| compound | space group | theory | E_form [eV per atom] | experiment |
|---|---|---|---|---|
| RbPt2Se3 | R-3m, No. 166 | r2SCAN+rVV10 | -0.7 | - |
| Zn3Sb4O6F6 | I-43m, No. 217 | r2SCAN | -2.0 | - |
| Ba7Nb(BO3)6 | R-3, No. 148 | r2SCAN | -3.0 | - |
| NaH2PO4·H2O | Pna2_1, No. 33 | r2SCAN | -1.7 | formation enthalpy = -438.1 kcal/mol for NaH2PO4(H2O), or -1.727 eV/atom (298 K) |
| Ta(NH3)3F5 | P2_1/c, No. 14 | r2SCAN+rVV10 | -1.5 | - |
| magnesium oxide | P6_3/mmc, No. 194 | r2SCAN | -2.9 | MgO (Fm-3m): formation enthalpy = -601.6 kJ/mol |
| alpha-sodium monouranate | - | r2SCAN | -2.8 | formation enthalpy = -1892.4 kJ/mol (α, 298.15 K, solution calorimetry) |
| CuPtPS2 | Cmc21 | r2SCAN | -0.5 | - |
| NaLaNiWO6 | P2_1/m, No. 11 | r2SCAN+U | -2.5 | - |
| Ba4Cu2Sc2O9 | Fmmm, No. 69 | r2SCAN | -2.7 | - |
| SrTa2O6 | C2/m | r2SCAN | -3.2 | - |
| Sr2TiIrO6 | C2/m, No. 12 | r2SCAN | -2.7 | - |